hybrid DFT (HSE06) gives the complex formed by substitutional Zr on the Al site and substitutional Hf on the Al site in wurtzite AlN (P63mc, no. 186) (charge -1, spin 1/2, about Cs symmetry, nucleus: Al with 4 N at 1.83 to 1.90 Å, 3.22 Å from the atom with the most spin, mean of 2 alike) (remark: the isotropic part lacks core polarization) an isotropic component of the aluminum-27 hyperfine interaction of 23.2 MHz and a ²⁷Al dipolar hyperfine coupling b (A∥ = a_iso + 2b) of 1.34 MHz. HSE06 ΔSCF on r2SCAN+rVV10 geometries predicts that a C atom (in C10H10LaO3; bonded to H and 2 C; C-C 1.38 to 1.49 Å) of the adsorbed product of the step O-La(C5H5)2* + O3 → O-La(C5H5)(C5H5O3)* (earlier: LaCp3 binds at O-H and loses Cp as CpH) on α-cristobalite SiO2(101) slab with single (Q3) silanols at a coverage of 4.9 nm⁻² (coverage 0.61 per nm²) (remark: not checked against measurements; the product may have lower forms; less sure, as electrons probably drifted into a level that the hole pulls down) has a core-level C 1s binding-energy shift (relative to C bonded to H, 2 C and La in gaseous LaCp3) of -1.03 eV.